BiSnAg2Au2(100) [I4mm] (8.3 Å thick film) was studied in PBEsol, where its surface energy per unit area equals 0.84 J m-2.
Within r2SCAN, AuYSi(10-10) [P-62m] (6.0 Å thick film) is found to have a work function φ of 3.13 eV.
Ta2Mo5C3N4 [P-6m2] was studied in MS1, where its DOS within ~0.4 eV of E_F equals 0.402 states/eV per atom.
Within SevenNet-0 (machine-learned potential), Y3RhPd2InSn2 [Amm2] (remark: doubtful: it relaxed to a cell whose proportions differ from the given one's by over 8%) is found to have a cell volume per atom of 22.0 Å^3/atom.